Within ωB97M-V//ωB97X-D3(BJ), the gas-phase dissociation GaEt2Cl⁻ → GaEt2⁻ + Cl (remark: not checked against measurements) is found to have a dissociation energy at 0 K of 4.15 eV. Within PBEsol, Sb cluster with 2 atoms on Ru(0001) (lowest total energy among the structures sampled, no cluster-surface reaction) (remark: the same calculation in r2SCAN+rVV10 missed its lab check) is found to have a binding energy per atom against isolated adatoms (positive if bound) of 0.05 eV, an energy to detach one atom as an isolated adatom of 0.09 eV and a binding energy per atom against free atoms (positive if bound) of 4.95 eV. The removal of one surface atom as H2O(g) on H-adsorbed bixbyite-phase In2O3(111) (surface density 10.1 H nm⁻², no preadsorbed species) (A = 1.78 nm² per surface cell) was studied in rev-vdW-DF2//r²SCAN+rVV10 (remark: not checked against measurements; a rebuilt layer, which a real surface needn't reach; an upper bound; electrons probably enter the slab's conduction band, so it's sensitive to the cell and method), where its removal energy (at the easiest site found, with any ligands taken from the surface) equals 0.73 eV. Within r²SCAN molecular dynamics, a primary knock-on carbon atom in carborundum [P63mc, hexagonal] (4H polytype, PKA on one of the inequivalent sites with 4 Si nearest neighbors, 192-atom supercell at 0 K, recoil along [0.59 -1 0.41 -0.04], 34° from the direction to a bonded neighbor, impact parameter 0.4 Å with the C atom 3.0 Å ahead) (remark: not checked against measurements) is found to have a threshold displacement energy (for any lasting damage) of 28.4 eV and a threshold displacement energy (for a Frenkel pair, not necessarily of the struck atom) of 28.4 eV. Ti(HF)(NH)F3(ads) → Ti(NH)F3(ads) + HF(ads) on mixed-terminated (N/Ti) TiN(100) was studied in harmonic transition-state theory on RPBE//rev-vdW-DF2 (remark: freeing the products takes more than this barrier; a reactant or product has no intact minimum), where its log10 of the forward rate constant in s⁻¹ (200 °C) equals 11.8, its log10 of the forward rate constant in s⁻¹ (300 °C) equals 12.0 and its log10 of the forward rate constant in s⁻¹ (400 °C) equals 12.2. polar orthorhombic (Pca21) HfO2 with Al on 6.25% of the cation sites, Sc on 6.25% of the cation sites and compensating vacancies on 3.12% of the O sites (stress-free, one quasi-random Hf28Al2Sc2O62 cell, single domain, axis 1 the long one and 3 along the polarization as counted from fluorite) was studied in PBEsol (remark: not checked against measurements; functionals disagree widely), where its piezoelectric constant d33,f of a clamped film (along c) equals 3.44 pm/V. The reaction PH2* → PH* + H* (decomposition of an adsorbed fragment; the group's H moves to a surface Ge atom that is three or more bonds from its site, and its P atom bonds to a surface Sn atom that is bonded to its site) at the two atoms of one dimer (Ge-PH2 and Sn-H) on otherwise clean germanium (001)-(2×1) surface (lateral cell area of 2.56 nm²) was studied in HSE06-D3(BJ)//r²SCAN+rVV10 (remark: not checked against measurements), where its reaction energy equals 0.09 eV. sodium thallide [P63/mmc, hexagonal] (r2SCAN lattice parameters and atomic positions) was studied in r2SCAN, where its mean Fermi velocity equals 5.55 ×10⁵ m/s. An O atom (bonded to C, and to Mo of the surface) of intact adsorbed W(CO)6 on bare Mo(110) surface (0.89 nm⁻² coverage) was studied in r²SCAN ΔSCF on r²SCAN+rVV10 geometries (remark: its lab check passed, but had no case like this; partly dissociated, with a bond stretched by over 18%), where its core-level O 1s binding energy (from the Fermi level, calibrated to one measured line) equals 530.99 eV. Ni on Sc's site in ScAl7N8 [Cm] (an ordered alloy) was studied in HSE06, where its distance from the Ni atom to its nearest neighbour, N (charge -2) equals 1.99 Å and its displacement of the Ni atom from the lattice site (charge -2) equals 0.34 Å. Within r2SCAN, an In atom (bonded to 5 O; 3.50 Å from the defect) (the lower in shift of 2 such) at interstitial H (charge -1; as H on metal; nearest metals Zn at 1.6 Å, Zn at 1.7 Å, In at 3.0 Å, Zn at 3.3 Å and In at 3.4 Å) in amorphous In-Zn oxide (In:Zn = 2:1) (remark: not checked against measurements; a learned potential made the glass; usually not the lowest form at this charge; without the cell's charged background, about 0.2 eV higher per unit of positive charge; with the core hole its sign may differ) is found to have an initial-state In 1s binding-energy shift (relative to its element's mean in the defect-free film) of -0.47 eV and an initial-state In 1s binding-energy shift (relative to the same atom without the defect) of 0.05 eV. A surface Si atom (bonded to 3 Co and 2 Si, and to N of the adsorbate; 0.1 Å above the adsorbate-free surface's top heavy atom; one of 3 alike) beside intact adsorbed Hf(NEtMe)4 on adsorbate-free CoSi2(111) cut to expose an intact Si-Co-Si sandwich layer (0.91 nm⁻² coverage) was studied in r²SCAN ΔSCF on r²SCAN+rVV10 geometries (remark: its lab check passed, but had no case like this), where its core-level Si 2p3/2 binding energy (from the Fermi level, calibrated to one measured line) equals 99.38 eV, its core-level Si 2p3/2 binding-energy shift (relative to the substrate's own line) equals -0.01 eV, its initial-state part of the Si 2p3/2 shift (relative to the substrate's own line) equals -0.05 eV and its final-state (screening) part of the Si 2p3/2 shift (relative to the substrate's own line) equals 0.04 eV. P_As at the ISF on the (111) plane in indium monoarsenide [F-43m, cubic] (net charge 0 e) was studied in HSE06 on r²SCAN geometries (VASP) (remark: not checked against measurements), where its segregation energy (on the site nearest the fault plane, negative if bound) equals -0.001 eV and its segregation energy (on the lowest site near the fault, negative if bound) equals -0.001 eV. NH2 on the mixed aluminum/nickel-terminated NiAl (110) surface was studied in optB88-vdW//rev-vdW-DF2 (remark: the same calculation in rev-vdW-DF2 missed its lab check), where its formation energy (against NH3(g) and H2(g)) equals -0.53 eV. An In atom (bonded to 6 O; 2.52 Å from the defect) at interstitial H (charge -1; as a hydroxyl; nearest metals Zn at 2.4 Å, In at 2.5 Å, In at 2.6 Å, In at 2.9 Å and In at 3.1 Å) in amorphous In-Ga-Zn oxide (In:Ga:Zn = 5:1:3) was studied in HSE06 on r²SCAN geometries (remark: such values missed their lab check, which had only other elements; a learned potential made the glass; it may ionize in a larger cell; metals trap two of the electrons, and in HSE06 such forms are almost never as stable as charge +1; includes a lasting rearrangement of the glass; the sign means little, as η is near 1), where its quadrupole coupling C_Q of ¹¹⁵In equals -102 MHz. Within HSE06, Au on Si's site next to interstitial F in diamond cubic Si [Fd-3m] (charge 0, spin 1, about Cs symmetry, nucleus: Au with 5 Si at 2.41 to 2.96 Å and 1 F at 2.50 Å, part of the defect, 2.41 Å from the atom with the most spin) (remark: transition-metal guests' couplings missed their lab check; the ground state is unsure; the orbital term is left out, and may be large) is found to have an isotropic ¹⁹⁷Au hyperfine coupling a of -72.5 MHz and an axial ¹⁹⁷Au hyperfine coupling b (A∥ = a + 2b) of -8.20 MHz. Within LAK on r²SCAN geometries, a Zn atom (bonded to 4 O and 1 H; to 4 O without the defect; 2.22 Å from the defect) at an O vacancy holding one H (charge -1; as H on metal; the missing O was bonded to 2 Ga and 2 Zn; nearest metals Ga at 1.3 Å, Zn at 1.8 Å, Zn at 2.0 Å, Zn at 3.1 Å and Ga at 3.6 Å) in amorphous In-Ga-Zn-O (In:Ga:Zn = 1:3:6) (remark: such values missed their lab check; a learned potential made the glass; metals trap two of the electrons, and in HSE06 such forms are almost never as stable as charge +1; includes a lasting rearrangement of the glass) is found to have a quadrupole coupling C_Q of ⁶⁷Zn of 22.2 MHz. the dissociation of adsorbed SiClCH3 into adsorbed CH3 and SiCl on the Si-terminated NbSi2(10-12) surface was studied in harmonic transition-state theory on optB88-vdW//rev-vdW-DF2 (remark: the same calculation in rev-vdW-DF2 missed its lab check on barriers; the surface itself rearranges), where its log10 of the forward rate constant in s⁻¹ (200 °C) equals 2.7, its log10 of the forward rate constant in s⁻¹ (300 °C) equals 4.4, its log10 of the forward rate constant in s⁻¹ (400 °C) equals 5.5 and its log10 of the backward rate constant in s⁻¹ (300 °C, per site at unit coverages) equals 1.2. An N atom (in C7H20HfN3; bonded to H, C and Hf; accepting an H bond from O) of the adsorbed product of the step O-Hf(NEtMe)3* + MeNH2 → O-Hf(NHMe)(NEtMe)2* + HNEtMe (earlier: Hf(NEtMe)4 binds at O-H and loses NEtMe as HNEtMe) on SiO2(101) (α-cristobalite, single SiOH: 4.9 nm⁻²) (0.61 nm⁻² coverage) was studied in HSE06 ΔSCF on r²SCAN+rVV10 geometries (remark: not checked against measurements; the product may have lower forms), where its core-level N 1s binding-energy shift (relative to N bonded to 2 H and C in gaseous MeNH2) equals -1.76 eV. A chlorine interstitial defect (Cl_i) in ferroelectric lithium metaniobate [R3c, rhombohedral] (each chemical potential set to the energy per atom of the pure element) was studied in rev-vdW-DF2 with HSE06 band edges (remark: a lower state may be missing; the guest may have taken a host atom's site; not checked against measurements), where its formation energy with Fermi level in mid gap equals 3.31 eV and its most stable charge with Fermi level in mid gap equals 1 e. Within r2SCAN, an O atom (bonded to 2 In and 1 Ga; to 2 In, 1 Ga and 1 Zn without the defect; 1.70 Å from the defect) at interstitial H (charge +1; as a hydroxyl; nearest metals Ga at 2.3 Å, Ga at 2.5 Å, Zn at 2.7 Å, Ga at 3.3 Å and In at 3.3 Å) in amorphous In-Ga-Zn-O (In:Ga:Zn = 2:1:2) (remark: such values missed their lab check; a learned potential made the glass; includes a lasting rearrangement of the glass) is found to have a quadrupole coupling C_Q of ¹⁷O of -2.66 MHz and a field-gradient asymmetry η of 0.18. the gas-phase dissociative electron attachment e⁻ + PPhCl2 → PCl2⁻ + Ph was studied in r²SCAN-D4//ωB97X-D3(BJ) (remark: not checked against measurements), where its thermochemical threshold energy at 0 K equals 1.69 eV. Within rev-vdW-DF2 on r²SCAN+rVV10 geometries, the reaction Si-C + HF → Si-F + H-C of one molecule with one Si-C bond in hydrogenated amorphous silicon carbide (a-SiC:H, 42 at.% H, Si40C44H60 cell) (at one 1.9 Å bond chosen for a low-lying TS, where the attacked Si has 4 C neighbors and the leaving C has 4 Si, at 84°, 104° and 136° to the bond) (remark: not checked against measurements; the glass is a bond-switching model) is found to have an energy of the molecule beside the bond before it reacts (relative to the free gas and the empty glass) of -0.43 eV. the reaction BHCl* → BH* + Cl* on Rh(111) was studied in optB88-vdW//rev-vdW-DF2 (remark: not checked against measurements), where its reaction energy (each species adsorbed separately) equals -0.77 eV. The reaction [S]* + Si2Cl6 → Cl* + [S]Si(SiCl3)Cl2* at a full inhibitor layer of butanethiol (bound by BuSH → C4H9* + S* + ½ H2; 2.7 per nm²) on pristine W(110) (slab cell with a surface area of 1.48 nm²) was studied in optB88-vdW//r²SCAN+rVV10 (remark: not checked against measurements), where its reaction energy (from the separated reactants to the adsorbed products) equals -0.38 eV. Within HSE06, regular O atom near the a-HfO2/a-InGaZn4O7 interface (0.2 Å into the amorphous HfO2 from interface 1, total charge +1, reaction: O-H → H on another O, sought towards the channel's middle) (remark: one path at one site in one model; not checked against measurements) is found to have a forward barrier of 0.45 eV, a reverse barrier of 0.37 eV and a reaction energy (final less initial state) of 0.08 eV. Within LDA, wurtzite GaN with Dy on 16.7% of the cation sites (stress-free, one quasi-random Ga40Dy8N48 cell) (remark: not checked against measurements) is found to have a static permittivity perpendicular to c (at fixed strain) of 10.78 and a static permittivity along c (at fixed strain) of 12.60. Within RPBE-D3(0) on r²SCAN+rVV10 geometries, an individual F atom on a defect-free, free-standing trigonal prismatic (1H) WS2 monolayer (where the atom lands) is found to have a net spin moment of 1 μB. Within LAK + Boltzmann transport with a constant mean free path, Sn2Au [Pbca, orthorhombic] (structure optimized with r2SCAN, axes chosen so that c > b > a) (remark: the same calculation in r2SCAN missed its lab check; the mean Hall coefficient's sign depends on the scattering that is assumed) is found to have an ordinary weak-field Hall coefficient at 295 K (negative if electron-like) (field along a) of 10.6 ×10⁻¹⁰ m³/C, an ordinary weak-field Hall coefficient at 295 K (negative if electron-like) (field along b) of 7.98 ×10⁻¹⁰ m³/C, an ordinary weak-field Hall coefficient at 295 K (negative if electron-like) (field along c) of -10.7 ×10⁻¹⁰ m³/C and an ordinary weak-field Hall coefficient at 295 K (negative if electron-like) (averaged over directions) of 2.64 ×10⁻¹⁰ m³/C. Within r2SCAN, the intrinsic stacking fault on (111) in ZnTe [F-43m] (with 10×10²⁰ free electrons per cm³) is found to have an expansion normal to the fault of -0.019 Å. Within LDA, ZrO2 (polar orthorhombic Pca2₁) doped with Co on 9.38% of the cation sublattice and charge-balanced by vacancies on 4.69% of O sites (zero pressure, one Zr29Co3O61 SQS) (remark: not checked against measurements) is found to have a lattice constant a of 5.179 Å, a lattice constant b of 4.997 Å and a lattice constant c of 5.051 Å. Within transition-state theory on ωB97M-V//r²SCAN+rVV10, the reaction [C2H5S]* + HfCp(NMe2)3 → NMe2* + [C2H5S]Hf(C5H5)(NMe2)2 (HfCp(NMe2)3 = (cyclopentadienyl)tris(dimethylamido)hafnium) at a full inhibitor layer of ethanethiol (bound by EtSH + OH* → C2H5S* + H2O; 3.3 per nm²), less one molecule per cell, on amorphous HfO2 with 6.7 OH per nm² (1.19 nm² cell, gas at 10 Pa) (remark: not checked against measurements; one patch of a glass that a learned potential made; the separated products may be too high; with estimated vibrations) is found to have a Arrhenius activation energy of desorption of the gaseous product (250 °C) of 1.30 eV and a log10 of the rate constant of desorption of the gaseous product in s⁻¹ (250 °C) of 10.7.